Computed values

Ni₄CuAl₅ (P4/m) by DFT-r2SCAN -> a 6.473 Å, lattice parameter c 2.847 Å
C11b MoSi₂ by DFT-PBEsol -> a 3.194 Å, lattice parameter c 7.829 Å; vs experiment: a = 3.2, c = 7.85 Å (tetragonal)
ordered Ge₀.₅Si₂.₅N₄ (Pm), C_N defect (site 5 of 8), with 6.25% carbon by DFT-r2SCAN -> a 7.696 Å, b 2.952 Å, lattice parameter c 7.728 Å, average distance from the dopant site to its 3 nearest neighbors 1.806 Å, relative change in mean atomic volume 1.330 %
ScVSi4 (F222) by DFT-PBE -> a 4.849 Å, b 8.334 Å, lattice parameter c 8.643 Å, mass density 3.960 g/cm3, average distance from each atom to its closest neighbor 2.561 Å, closest atom–atom distance 2.547 Å